Na3LiCl3Br (P4/mmm, #123)
functional: MACE-MPA-0+D3(BJ) (machine-learned potential)
remark: doubtful: the cell and its end members may not have kept one structure
Li4Cl3Br–Na4Cl3Br mixing energy (Pm-3m endmembers as reference): 21.69 meV/atom

NaLi3Cl3Br (Pm-3m, #221)
functional: DFT (LDA)
remark: doubtful: it includes the strain energy of another functional's geometry
Li4Cl3Br–Na4Cl3Br mixing energy (Pm-3m endmembers as reference): 18.28 meV/atom